DFT results

compound; case; functional; bonded Ru–O distance [Å]; minimum Ru–Ru bond length [Å]; longest Ru–Ru bond length [Å]; interatomic distance of the Ru-N bond (substrate to adsorbate) [Å]
Ru(0001)-p(2×2)-O (θ = 1/4, hcp sites); "surface Ru atom (bonded to O and 9 Ru, and to N of the adsorbate; 1.1 Å below the adsorbate-free surface's top heavy atom; one of 2 alike) beside intact adsorbed benzotriazole, surface concentration Γ = 0.99 nm⁻²"; r2SCAN+rVV10; 2.03; 2.59; 2.87; 2.18